Calculated properties

Compound & Space group & Case & Method & Remark & E_form [eV] \\
\hline
monoclinic ordered Ga0.5Al1.5BAs3 & Cm & neutral vacant As site (site 2 of 6), 36-site supercell, all Δμ = 0 relative to the elemental phases & GGA-PBE & - & 2.6 \\
cubic FeIr3 & Pm-3m & neutral N interstitial, 32-atom supercell, Fe-rich conditions & PET-OMat-S (machine-learned potential) & - & 2.0 \\
rhombohedral PtTe & R-3m & neutral antisite Pt on the Te sublattice, 28-atom supercell, Te-rich conditions & GGA-PBE & doubtful: it includes the strain energy of another functional's geometry & 1.7 \\
tetragonal Ag3Al4 & I4/mmm & neutral native Ag interstitial, 35-atom supercell, Ag-rich conditions & DFT-LDA & doubtful: it includes the strain energy of another functional's geometry & 1.7 \\
ZrO2 & Pca21 & neutral O vacancy (3-fold site), 24-atom cell, O-rich & GGA-PBEsol & - & 6.3 \\
rock salt ScSb & - & neutral vacant Sc site, 32-atom supercell, Sb-rich conditions & GGA-PBE & - & 1.6 \\
cubic Co3O4 & - & neutral N interstitial, 28-atom supercell, Co-rich conditions & GGA-PBEsol & doubtful: it includes the strain energy of another functional's geometry & 2.9 \\
triclinic AlSb & P1 & neutral H interstitial, 30-atom supercell, Sb-rich conditions & MACE-MPA-0 (machine-learned potential) & - & 0.2 \\
trigonal NbWS3Se & P3m1 & neutral antisite S on the W sublattice, 24-site supercell, all Δμ = 0 relative to the elemental phases & DFT-LDA & doubtful: it includes the strain energy of another functional's geometry & 5.0 \\
NbMo2 & P-3m1 & neutral Nb vacancy, 27-atom cell, Mo-rich & SevenNet-0 (machine-learned potential) & - & 2.2 \\
rhombohedral GaAlS3 & R3c & neutral vacant Ga site, 40-site supercell, all Δμ = 0 relative to the elemental phases & DFT-LDA & doubtful: it includes the strain energy of another functional's geometry & 4.8 \\
Hf2CN & C2/m & neutral C vacancy, 32-atom cell, from the pure elements & r²SCAN & - & 2.3 \\
CdZnSeTe & Cm & neutral Zn-on-Cd antisite (site 2 of 3), 24-atom cell, from the pure elements & rev-vdW-DF2 & doubtful: it includes the strain energy of another functional's geometry & -0.1 \\
In2Ga3AlN6 & P3m1 & neutral N vacancy (site 1 of 6), 36-atom cell, from the pure elements & GGA-PBE & - & 1.1 \\
tetragonal FeCoPtNi & P4/mmm & neutral antisite Ni on the Pt sublattice, 32-site supercell, all Δμ = 0 relative to the elemental phases & r²SCAN & doubtful: it includes the strain energy of another functional's geometry & 0.4 \\
TaCr2 & P63/mmc & neutral Cr vacancy (site 1 of 2), 36-atom cell, Ta-rich & PET-OMat-S (machine-learned potential) & - & 2.6 \\
rhombohedral CuCrS2 & R3m & neutral vacant S site (6-fold site), 28-site supercell, all Δμ = 0 relative to the elemental phases & GGA-PBEsol & - & 2.4 \\
tetragonal ordered Si0.5Ge2.5N4 & I-4 & neutral vacant Ge site (site 1 of 2), 28-site supercell, all Δμ = 0 relative to the elemental phases & PBE+D3 & doubtful: it includes the strain energy of another functional's geometry & 7.1 \\
trigonal ordered HgS0.5Se0.5 & P3m1 & neutral antisite Se on the S sublattice, 36-site supercell, all Δμ = 0 relative to the elemental phases & SevenNet-l3i5 (machine-learned potential) & - & -0.2 \\
tetragonal ordered PbZr0.5Ti0.5O3 & P4mm & neutral vacant Pb site (site 2 of 2), 30-site supercell, all Δμ = 0 relative to the elemental phases & DFT-LDA & doubtful: it includes the strain energy of another functional's geometry & 5.1 \\
trigonal YAl2Ge2 & P-3m1 & neutral antisite Al on the Y sublattice, 30-site supercell, all Δμ = 0 relative to the elemental phases & SevenNet-0 (machine-learned potential) & - & 2.7 \\
B2 AgCd & - & neutral vacant Cd site, 32-atom supercell, Ag-rich conditions & GGA-PBEsol & - & 1.0 \\
tetragonal Fe4Co & I4/m & neutral O interstitial, 25-atom supercell, Co-rich conditions & GGA-PBE & - & 0.1 \\
trigonal MgAl2 & P-3m1 & neutral vacant Mg site, 24-atom supercell, Al-rich conditions & revPBE & doubtful: it includes the strain energy of another functional's geometry & 0.6 \\
W3MoSe4Te4 & P3m1 & neutral Se vacancy (site 4 of 4), 36-atom cell, from the pure elements & rev-vdW-DF2 & - & 3.6 \\
monoclinic Ge6TeSe5 & Cm & neutral vacant Ge site (site 4 of 4), 36-site supercell, all Δμ = 0 relative to the elemental phases & GGA-PBE & doubtful: it includes the strain energy of another functional's geometry & 0.3 \\
orthorhombic SrGa2Se4 & Cccm & neutral Ar interstitial, 28-site supercell, all Δμ = 0 relative to the elemental phases & GGA-PBEsol & - & 0.7 \\
tetragonal HfAl & P4/mmm & neutral H interstitial, 32-atom supercell, Al-rich conditions & GGA-PBE & - & 0.1 \\
orthorhombic ordered SnS1.5Se0.5 & Imm2 & neutral Li interstitial, 24-site supercell, all Δμ = 0 relative to the elemental phases & r²SCAN+D3(BJ) & doubtful: it includes the strain energy of another functional's geometry & -1.9 \\
antiperovskite Ti3TlN & - & neutral vacant Tl site, 35-site supercell, all Δμ = 0 relative to the elemental phases & SevenNet-l3i5 (machine-learned potential) & - & 1.4 \\
tetragonal ordered AlSb0.5P0.5 & P-4m2 & neutral antisite Al on the Sb sublattice, 32-site supercell, all Δμ = 0 relative to the elemental phases & GGA-PBE & - & 2.3 \\
1T-TiS2 & - & neutral native Ti interstitial, 27-atom supercell, Ti-rich conditions & optB88-vdW & - & -2.7 \\